First-principles data

1. La5Si3O13 (P63/m): DFT-HSE06 computed E_g 0.47 eV